First-principles data

DD-RSH-CAM predicts that CaIn2S3O (space group Cm) has a theoretical smallest direct gap of 3.107 eV.
DFT (r2SCAN) predicts that Zr2TiCo6Sn3 (space group Immm) (remark: without LO-TO splitting) has a highest zone-center phonon of 249 cm-1.